Computed values

When the H interstitial (Hᵢ) in K₂Se₂S (Cmc2₁, no. 36) is calculated with the study of a defect in HSE06 (on r²SCAN+rVV10's structures), the EC − ED (HSE06) is 1.20 eV, the HSE06 defect acceptor level above the VBM is 1.06 eV and the HSE06-calculated depth ΔE of the deepest defect level from the closer of Ec and Ev is 0.74 eV.

Measurements on SiO2 (P3121) find a formation enthalpy of -910.94 kJ/mol, or -3.1471 eV/atom (alpha quartz). When SiO2 (P3121) is calculated with r²SCAN+rVV10, the formation energy is -3.06 eV/atom.